Within SCAN+rVV10, a neutral In vacancy defect in InN4ScY2 [Cmmm] (pure-element reservoirs, 32-atom supercell) (remark: doubtful: it includes the strain energy of another functional's geometry) is found to have a ΔE_f of 4.67 eV.

the AsBaGaRh2 (100) surface [I4mm] (8.4 Å thick) was studied in HISS, where its calculated E_gap equals 0.00 eV.

Within r²SCAN, WRh4Pt4 [I4/mmm] is found to have a formation enthalpy of -0.20 eV per atom.

A neutral Zr vacancy defect in AlNZr2 [R-3m] (calculated in a cell of 52 atoms) was studied in r2SCAN+SOC, where its electronic DOS in a window of about ±0.4 eV centered on the Fermi energy equals 0.367 states/eV per atom.

Within HISS, Cu5IrNi [Cm] is found to have an atomic volume of 12.0 Å³ per atom.

Within TM, neutral interstitial Sr in CoO6RuSr [P312] (pure-element reservoirs, 27-atom supercell) (remark: doubtful: it includes the strain energy of another functional's geometry) is found to have a ΔE_f of -4.01 eV.

Within GGA-PBEsol, Mg3Ti5BiO15 [P1] (far pair) is found to have a pair association energy (negative favors association) of -0.690 eV.

A (10-10) film of Au5Ag (about 9 Å thick ({11-20} on the underlying hexagonal axes), with Cu for the outermost Au) was studied in r²SCAN (remark: doubtful), where its electronic DOS in a window of about ±0.2 eV centered on the Fermi energy equals 0.236 states/eV per atom.

Within HISS, the C4NbTa2V (11-20) surface [R3m] (6.2 Å thick) is found to have a WF of 4.28 eV.

Within r²SCAN, PtRh4 [I4/m] is found to have an atomic volume of 14.0 Å³ per atom.

Within r²SCAN, Se at the Sb position (next to 1 Al and 3 Ga) in Al3As6Ga5Sb2 [Pm] (1 of 4 replaced) (remark: doubtful) is found to have a substitutional energy of -0.07 eV.

Within optB88-vdW, Tl at the Al position in AlIn2Zr3 [P4/mmm] (1 of 4 replaced) (remark: doubtful: it includes the strain energy of another functional's geometry) is found to have a substitutional energy of 0.98 eV.

Within PBEsol+D3(BJ), a neutral Hg vacancy defect in ordered Mg0.5Hg0.5S [I-42d] (calculated in a cell of 40 atoms) (remark: doubtful: the moment doesn't fit the electron count, so bands are partly filled on this k-mesh) is found to have a calculated largest energy gap near the Fermi level of 1.272 eV and a calculated occupied-unoccupied gap of 0.000 eV.

Within r²SCAN, the Hf2Te3 (10-10) surface [R-3] (7.9 Å thick) is found to have an electronic DOS in a window of about ±0.2 eV centered on the Fermi energy of 0.402 states/eV per atom.

Within r2SCAN+rVV10, a neutral Cr-on-Ru antisite (site 1 of 5) in CrRu5 [Cm] (chromium-rich, 36 atoms/cell) is found to have a ΔE_f of 0.57 eV.

Within GGA-PBEsol, a neutral Ru vacancy defect (14-fold site) in Ru5Si3 [P63/mcm] (ruthenium-rich, 32 atoms/cell) is found to have a ΔE_f of 0.15 eV.

Sb substituting for Se (next to 5 Ba and 1 Ca) in Ba3CaSe4 [Cmmm] (1 in 16) was studied in PBEsol0 (remark: doubtful), where its calculated largest energy gap near the Fermi level equals 1.252 eV.

Neutral interstitial Mg in Cr4MgMnSe8 [F-43m] (calculated in a cell of 28 atoms) was studied in PBEsol+DMFT, where its largest paramagnetic-state d-shell local moment at long times equals 4.705 Bohr magnetons and its largest instantaneous d-shell moment m_inst equals 4.739 Bohr magnetons.

Within r²SCAN, a neutral Au-on-vanadium antisite in AgAu6V [P4/mmm] (calculated in a cell of 32 atoms) is found to have an electronic DOS in a window of about ±0.4 eV centered on the Fermi energy of 0.472 states/eV per atom, a near-E_F spin polarization of 7.57 %, a total spin magnetic moment of the cell of 3.39 Bohr magnetons and a largest single-site spin moment (m_max) of 2.718 Bohr magnetons.

the CaMgPd (010) surface [Pnma] (8.6 Å thick) was studied in GGA-PBEsol (remark: doubtful), where its electronic DOS in a window of about ±0.2 eV centered on the Fermi energy equals 0.482 states/eV per atom.

Within HISS, the Ag2Cr2S6Sb (010) surface [C2/m] (16.1 Å thick) is found to have an E_vac − E_VBM of 5.22 eV.

the AlGaPSb (010) surface [Cm] (10.2 Å thick) was studied in HSE, where its calculated E_gap equals 1.41 eV.

Within r2SCAN+rVV10, the (100) surface of CoPdP [P4/nmm] (5.3 Å film) is found to have an E_surf of 2.11 J m⁻².

Within GGA-PBEsol, the BrCl5Rb2Ru (100) surface [I4mm] (14.1 Å thick) is found to have a net magnetization of 0.22 μB/atom.

Within r²SCAN, a neutral In vacancy defect (10-fold site) in AgIn3 [Pm-3m] (indium-rich, 24 atoms/cell) (remark: doubtful) is found to have a ΔE_f of 0.30 eV.

the Ru2WZn (110) surface [Fm-3m] (6.4 Å thick) was studied in r2SCAN+SOC, where its E_surf equals 2.74 J m⁻².

Within GGA-PBEsol, a thin film exposing the (10-11) face of RhRu (thickness ≈ 9 Å, indexed as {20-21} in the underlying hexagonal cell, Pt substituted for the outermost Rh) is found to have an electronic DOS in a window of about ±0.2 eV centered on the Fermi energy of 1.237 states/eV per atom.

the FeNi3 (100) surface [P4/nmm] (7.3 Å thick) was studied in BLYP, where its WF equals 3.77 eV.

Within r2SCAN+D3(BJ), As substituting for Se in BeCu2SiSe4 [I-42m] (25% As) is found to have a calculated largest energy gap near the Fermi level of 0.746 eV and a calculated occupied-unoccupied gap of 0.000 eV.

the CaCl2Cs2I2 (100) surface [I4/mmm] (10.8 Å thick) was studied in HSE, where its mean distance to the closest neighbouring atom equals 3.091 Å, its slab thickness between the outermost nuclei equals 8.603 Å and its minimum interatomic distance equals 2.685 Å.

melilite-type Ge2OS6Sr2Zn was studied in GGA-PBEsol, where its c44 equals 21.99 GPa, its Poisson's ratio (Voigt–Reuss–Hill average) equals 0.286, its longitudinal sound speed in the polycrystalline material equals 4.711 km/s, its speed of sound (shear waves, polycrystal) equals 2.577 km/s and its θ_D from elastic constants equals 303.3 K.

Within r2SCAN+SOC, the CGaHfTa (11-20) surface [P-3m1] (7.9 Å thick) is found to have an electronic DOS in a window of about ±0.2 eV centered on the Fermi energy of 0.480 states/eV per atom.